r2SCAN meta-GGA gives a free-standing 0.8 nm diameter [110] nanowire of TaAs (I41md) (14 atoms per repeat, as Ta7As7, 300 K, current along the wire, by projection on atomic spheres) (remark: partly reconstructed from the ideal cut; gapped, so only thermal carriers conduct and the value is very unsure) a relative contribution of under-coordinated atoms to the ballistic conductance of 89.0 %.